Calculated properties

GGA-PBE run on CuAuSn (I4/mmm) finished: volume per atom = 18.7 A^3/atom